r2SCAN+rVV10 predicts that LaOS(201) (Cmce)/InP(100) (F4̄3m) has a work of separation of 0.870 J/m2, a closest atomic contact across the interface of 2.12 angstrom and an interfacial dipole of -0.837 eV.
r2SCAN gives a Re₃Ti/a-ZrO₂ stack (remark: a learned potential made the glass; this method failed a lab check: effective work function on HfO₂) a Φm,eff of 4.03 eV.